Calculated properties

| compound | symmetry | case | method | remark | result |
|---|---|---|---|---|---|
| W4V9 | R-3m, No. 166 | neutral v_W center (16-fold site), supercell of 52 atoms | optPBE-vdW | - | electronic density of states near the Fermi level (within about 0.4 eV) 1.038 states/eV per atom |
| WAl3 | C2/m | neutral Al vacancy (site 1 of 6), 32-atom cell | r2SCAN | - | mean radial shift ⟨Δr⟩ of the defect's first neighbours (negative if inward) -0.038 Å; maximum atomic displacement in the host lattice 0.166 Å |
| PdBaGe3 | I4mm, No. 107 | - | HSE06 | - | calculated energy gap 0.00 eV |
| Ag6Cu2Ti | Immm, No. 71 | - | PET-OMat-S (machine-learned potential) | - | formation enthalpy 0.11 eV per atom |
| AgCr2S4(001) surface | C2/m, No. 12 | d_slab = 5.3 Å | PBEsol | - | electron work function 5.47 eV |
| AlB2-type ZrB2 | - | Nb_Zr center, 1-in-8 replacement | r2SCAN | - | substitutional energy 0.92 eV |
| Co2Fe | P4/mmm, No. 123 | neutral Co_Fe center, supercell of 24 atoms | PBEsol | - | electronic density of states near the Fermi level (within about 0.4 eV) 1.089 states/eV per atom; spin polarization near the Fermi level -69.17 %; total magnetization of the cell 48.03 μ_B; maximum site-projected spin moment 2.707 μ_B |
| InGa3Al2N6 | C222 | neutral Ga interstitial, 24-atom cell, from the pure elements | PBEsol | - | formation enthalpy 7.44 eV |
| scheelite-type VYO4 | - | neutral v_Y center, supercell of 24 atoms | PBEsol | - | total magnetization of the cell 3 μ_B; maximum site-projected spin moment 0.340 μ_B |
| Al3CuRu2 | - | (010) surface slab, ~12 Å slab cut parallel to the {110} planes of the cubic parent structure | LDA | - | electron work function 5.02 eV |
| Pb4Cd4KCs7 | P1, No. 1 | two solute atoms far from each other | PET-MAD-S 1.6 (machine-learned potential) | - | E(pair) − E(isolated defects) -0.011 eV |
| Ni2V4P3 | Amm2, No. 38 | - | PBEsol | - | Debye temperature ΘD from the average sound velocity 597.1 K |
| Al2PdRu | Cmmm, No. 65 | - | PBEsol | - | volume per atom 13.6 Å³ per atom |
| SnIr | P-3m1, No. 164 | - | optPBE-vdW | - | electronic density of states near the Fermi level (within about 0.4 eV) 0.428 states/eV per atom |
| Ni6Fe | I4/mmm, No. 139 | - | EAM (force field) | without LO-TO splitting | maximum zone-center phonon frequency (no LO-TO splitting) 448 cm-1 |
| IrNb | Pmma, No. 51 | Ti_Nb center (site 2 of 2), 1-in-12 replacement | PBEsol | - | substitutional energy -0.37 eV |